{"formula": "VWMoSi6", "sg": "Fmm2", "case": "(100) surface, 6.7 Å film", "xc": "PBEsol", "surface energy per unit area [J/m2]": 2.43}
{"formula": "Si2CGe", "sg": "R3m", "xc": "PBEsol", "cell parameter a [Å]": 3.393, "c-axis length [Å]": 35.72}
{"formula": "PdPt3", "sg": "Pm-3m", "case": "(111) surface, 6.9 Å film", "xc": "LDA (VWN)", "DOS within ~0.2 eV of EF [states/eV per atom]": 2.225}
{"formula": "ordered HfSSe0.5Te0.5", "sg": "P3m1", "case": "neutral selenium vacancy, 24-atom cell, from the pure elements", "xc": "rVV10", "defect formation enthalpy ΔHf [eV]": 3.78}
{"formula": "SnPtS2Se2", "sg": "P3m1", "case": "neutral sulfur vacancy (next to 3 Pt), 24-atom cell", "xc": "vdW-DF-cx", "calculated gap between the highest occupied and lowest unoccupied levels [eV]": 0.097}
{"formula": "NbWS4", "sg": "P-6m2", "case": "substitutional phosphorus on the sulfur site (next to 3 W), 6.25% P", "xc": "optB88-vdW", "remark": "doubtful", "DOS within ~0.4 eV of EF [states/eV per atom]": 0.469}
{"formula": "Be5CdO6", "sg": "Cm", "case": "neutral oxygen vacancy (site 5 of 6), 36-atom cell, from the pure elements", "xc": "PBEsol", "remark": "doubtful: it includes the strain energy of another functional's geometry", "defect formation enthalpy ΔHf [eV]": 5.73}
{"formula": "(010)-oriented YSc4N5 surface", "sg": "Immm", "case": "9.2 Å film", "xc": "PBE", "electron affinity [eV]": 3.27}
{"formula": "MgMn4O6", "sg": "P-1", "case": "substitutional ruthenium on the manganese site (site 1 of 2), 1 in 12", "xc": "PBEsol", "cell parameter a [Å]": 5.153, "cell length b [Å]": 5.108, "c-axis length [Å]": 5.763, "⟨d⟩ from the doped site to its 4 NNs [Å]": 2.069, "change in average atomic volume [%]": -2.720}
{"formula": "CsAlO2 (cesium aluminate)", "sg": "I41/amd", "case": "substitutional silicon on the aluminum site, under -1% of biaxial strain in the (001) plane, 1 in 8", "xc": "PBE", "remark": "doubtful: it includes the strain energy of another functional's geometry", "substitution energy E_sub [eV]": 3.36}
{"formula": "(111)-oriented cuprite-structure silver(I) oxide surface", "case": "10.7 Å film", "xc": "PBE", "electron affinity [eV]": 4.40}
{"formula": "Mg6ZnO7", "sg": "C2/m", "xc": "r2SCAN", "cell parameter a [Å]": 9.865, "cell length b [Å]": 2.976, "c-axis length [Å]": 8.922}